DFT results

When Cr3Si-type V<sub>3</sub>Ge is calculated with AM05, the V spin moment is 0.00 μB.
We ran HSEsol on MoPt2-type VPt2 in Immm and found that its V spin moment is 1.40 μB.
When 1T-vanadium(IV) selenide in P-3m1, no. 164 is calculated with PBE, the V spin moment is 0.58 μB.
We ran rVV10 on D022 vanadium trialuminide and found that its V spin moment is 0.00 μB.
When cubic trivanadium silicide is calculated with HSE06+D3, the V spin moment is 0.21 μB.
When CdI2-type vanadous chloride in P-3m1, no. 164 is calculated with vdW-DF-cx, the V spin moment is 2.24 μB.
When V<sub>2</sub>CAs MAX phase is calculated with RPBE, the V spin moment is 0.00 μB.
We ran PBE+U on BaV6O11 in P63/mmc and found that its V spin moment is 1.52 μB.
We ran LAK on C15 HfV<sub>2</sub> and found that its V spin moment is 1.40 μB.
We ran HSE06+D3 on V6O13 in C2/m and found that its V spin moment is 0.80 μB and its O spin moment is 0.22 μB.
We ran r2SCAN on TiAl3-type VPt<sub>3</sub> and found that its V spin moment is 1.37 μB and its Pt spin moment is 0.10 μB. Experimentally, VPt3 (phase not stated) has an ordered moment of 1 μB (for V, 1.7 K, atomically ordered).
We ran revPBE on KV<sub>4</sub>O<sub>10</sub> in Cmcm, no. 63 (remark: it relaxed far from the starting structure) and found that its V spin moment is 0.18 μB.